DFT results

## VMoPt4Si6 in Pm, neutral Si vacancy (site 1 of 6), 24-atom cell, from the pure elements
MACE-MPA-0 (machine-learned potential) results
formation energy E_f: 1.9 eV

## Zn₅CdSSe₅ in P3m1, no. 156, neutral Se vacancy (site 5 of 5), 36-atom simulation cell, with respect to the elemental phases
r2SCAN+D3(BJ) results
formation energy E_f: 3.7 eV